Task: estimate the r²SCAN result for rhombohedral Cu3 Na3 Sb2 (R-3m, no. 166).
Answer: heat of formation -0.27 eV atom⁻¹